First-principles data

formula & case & method & Wiberg bond index between Sb and the ligand's phenolic O & minimum Sb–OH Wiberg bond order & Sb–OH Wiberg bond order (highest value) \\
\hline
aqueous species Sb(C6H4O2)(OH)4⁻ & octahedral, singlet, ligand bound by 2 phenolic O; ligand, in any protonation state: catecholate & ωB97M-V/SMD//B3LYP-D4 with no outer waters & 0.49 & 0.58 & 0.60 \\